{"compound": "Y2RhIr3Si4", "space_group": "P-4m2", "system": "193Ir Mössbauer spectrum", "method": "r²SCAN", "site-averaged isomer shift δIS (rel. to Ir metal) [mm/s]": -0.04}